Crystal	Space group	System	Functional	Remark	Substitution energy [eV]
MgIn2Bi	P4/mmm	Tl substituting for In, 1 in 16	r2SCAN+SOC	doubtful	-0.02
cubic perovskite BaNbO₃	-	Gd atom occupying a Nb lattice site (Gd_Nb), 1 out of 7	MACE-MPA-0 (machine-learned potential)	-	-1.98
YCu6O8Cl	Fm-3m	Zn substituting for Cu, 1 in 12	LDA	doubtful: it includes the strain energy of another functional's geometry	-1.41
Cs₂LaLuS₄	No. 164	Sr atom occupying a La lattice site (Sr_La), 1 out of 4	MACE-MPA-0 (machine-learned potential)	-	1.79
Ti₃AlC₂ (titanium aluminum carbide 312)	No. 194	Cl atom occupying a C lattice site (Cl_C), 1 out of 16	r2SCAN	-	1.68
2H-niobium disulfide	-	Y atom occupying a Nb lattice site (Y_Nb), 1 out of 8	TPSS	doubtful: it includes the strain energy of another functional's geometry	-0.01
MgCd5SeTe5	Pm	P substituting for Te (site 1 of 5), 1 in 10	SCAN+rVV10	doubtful: it includes the strain energy of another functional's geometry	1.54
Pt5InBi	P4/mmm	Sn substituting for Bi, 1 in 4	r2SCAN	-	-1.08